Computed values

r2SCAN+rVV10 run on Bi2Ta3Te5 (I-43m) finished: theoretical density = 10.82 g/cm³, energy above the lowest-energy combination of other phases = 76 meV atom⁻¹, cohesive energy = 4.52 eV per atom
r2SCAN+U run on tetragonal K2NpO4 (I4/mmm) finished: ΔHf = -2.67 eV per atom [observed: K2NpO4 (phase not stated): formation enthalpy = -1784.3 kJ/mol (298.15 K)]
r2SCAN+rVV10 run on Pt2B (R-3m), (01-12) surface finished: surface energy = 1.54 J m-2
G0W0 with spin-orbit coupling run on orthorhombic CsHgSbTe3 (Pmn21) finished: calculated band-gap energy = 1.57 eV
DFT (r2SCAN) run on hexagonal Sc3TeSe (P63mc) finished: theoretical density = 4.76 g/cm³, energy above the lowest-energy combination of other phases = 87 meV atom⁻¹, cohesive energy = 4.57 eV per atom, electronic density of states at the Fermi level N(EF) = 0.66 per eV per atom
r2SCAN, with independent particles run on tetragonal Mn4Al3Si4 (I4/mmm), gap: HSE06, wavelength: 365, period: 100, width: 30, height: 150 finished: film refractive index at 365 nm = 3.92, film extinction coefficient at 365 nm = 2.32
hybrid DFT (HSE06) run on skutterudite IrP3 (Im-3) finished: calculated smallest direct band-gap energy Eg,dir = 1.07 eV
DFT (r2SCAN) run on Ca3InN (Pm-3m) finished: ΔHf = -0.78 eV per atom
r2SCAN+DMFT at 600 K with a fixed double counting run on orthorhombic DyFeB4 (Cmmm), double counting: fixed, bands: r2scan, kelvin: 600, wavelength: 5000 (remark: 4f levels left out) finished: band gap in the paramagnetic state (DMFT optics) = 0.0 eV, 5000 nm optical reflectivity within DMFT = 84 %, absorption coefficient at a wavelength of 5000 nm from dynamical mean-field theory = 25.1 per μm, ∫σ_DMFT(ω)dω/∫σ_band(ω)dω for ħω below 0.5 eV = 95 %, flat-surface solar absorptivity calculated by DMFT = 53 %, DMFT luminous transmittance of a 10 nm thick metallic film = 30 %
hybrid DFT (HSE06) run on rhombohedral ScInSe2 (R-3m) finished: ΔHf = -1.33 eV per atom
G0W0@PBEsol run on trigonal Ba2Nb3O9 (P-3m1), start: PBEsol finished: G0W0 quasiparticle weight at the Fermi level (PBEsol starting point) = 0.63, G0W0 band narrowing at the Fermi level (PBEsol starting point) = 5 %, width of the occupied bands in PBEsol-based single-shot GW = 0.48 eV
DFT (r2SCAN) run on tetragonal ordered SiSe1.2S0.8 (I-4) finished: calculated smallest direct band-gap energy Eg,dir = 2.88 eV
DFT (r2SCAN) run on PrRu4B4 (P42/n), (110) surface finished: surface energy = 2.21 J m-2
DFT (r2SCAN) run on tetragonal LuW3C (P4/mmm) finished: mean atomic volume = 15.4 Å3/atom
Boltzmann equation in r2SCAN, with Be's mass set to 22.2 run on wurtzite BeSe (P63mc), temperature: 300, mass of: Be, mass: 22.2 finished: Tr(κph)/3 at T = 300 K from the phonon Boltzmann equation at the r2SCAN level, with one atomic species assigned a different mass = 52.63 W/mK, phonon thermal conductivity κph in the highest-κ direction at 300 K, from the Boltzmann equation with r2SCAN and a modified mass for one element = 53.23 W/mK, r2SCAN BTE phonon thermal conductivity κph in the direction of poorest heat conduction at 300 K, with one element assigned a different mass = 51.43 W/mK, r2SCAN-BTE phonon thermal conductivity anisotropy factor (highest/lowest direction) at 300 K after changing the atomic mass of one element = 1.04, isotopically pure average lattice thermal conductivity at 300 K (r2SCAN, BTE, one element's mass changed) = 61.01 W/mK, r²SCAN BTE mode-averaged phonon linewidth normalized by frequency at 300 K with mass substitution on one element = 0.39 %
r2SCAN+U run on Tl2V3O7 (P31c), temperature: 300 (remark: without scattering by spins) finished: phonon thermal conductivity κph in the direction where it is highest, from the Boltzmann equation with r2SCAN+U at 300 K = 1.25 W/mK, directionally averaged isotopically pure lattice thermal conductivity κ_lat at 300 K from the Boltzmann transport equation with r²SCAN+U = 0.65 W/mK, lattice thermal conductivity along the a axis at 300 K from the Boltzmann transport equation with r2SCAN+U = 0.35 W/mK, b-axis lattice thermal conductivity κl at T = 300 K from Boltzmann transport theory at the r²SCAN+U level = 0.35 W/mK, lattice thermal conductivity along the c axis at 300 K (BTE, r2SCAN+U) = 1.25 W/mK
DFT (r2SCAN) run on Mg2Cu3Si (P63/mmc) finished: theoretical density = 5.29 g/cm³, energy above the lowest-energy combination of other phases = -74 meV atom⁻¹, cohesive energy = 3.54 eV per atom, electronic density of states at the Fermi level N(EF) = 0.21 per eV per atom
TASK run on trigonal SiP (silicon monophosphide) (P-3m1) finished: calculated energy difference ΔEg between the smallest direct and fundamental band gaps in TASK = 1.55 eV
hybrid DFT (HSE06) run on Au2MoO4 (C222) finished: calculated smallest direct band-gap energy Eg,dir = 0.63 eV, calculated band gap in the presence of spin-orbit coupling = 0.55 eV
DFT (r2SCAN) run on orthorhombic PrPaNi2In (Cmmm) finished: bulk modulus = 96 GPa
hybrid DFT (HSE06) run on orthorhombic MgIn2SnN4 (Pmn21) finished: calculated smallest direct band-gap energy Eg,dir = 1.51 eV
r2SCAN+rVV10 run on Mg4CuAg3Sb4 (I-4c2), (001) surface finished: ionization potential (IP) = 4.34 eV
r2SCAN+D4 run on Sb2Te (P-3m1) finished: bulk modulus = 58 GPa
hybrid DFT (HSE06) run on tetragonal AgAlGe2As4 (I-4) finished: calculated band-gap energy = 0.60 eV